Computed values

Calculations on Ca2PtO4 (Pbam, no. 55) with r²SCAN yield a vibrational contribution to the free energy at 50 K of 64 meV per atom, a vibrational contribution to the free energy at 100 K of 63 meV per atom, a vibrational contribution to the free energy at 200 K of 55 meV per atom, a vibrational contribution to the free energy at 298 K of 40 meV per atom, a vibrational contribution to the free energy at 600 K of -44 meV per atom and a vibrational contribution to the free energy at 1000 K of -211 meV per atom.

With r²SCAN, we obtain for La3AgSnS7 (P63, no. 173) a vibrational contribution to the free energy at 50 K of 32 meV per atom, a vibrational contribution to the free energy at 100 K of 28 meV per atom, a vibrational contribution to the free energy at 200 K of 9 meV per atom, a vibrational contribution to the free energy at 298 K of -21 meV per atom, a vibrational contribution to the free energy at 600 K of -156 meV per atom and a vibrational contribution to the free energy at 1000 K of -393 meV per atom.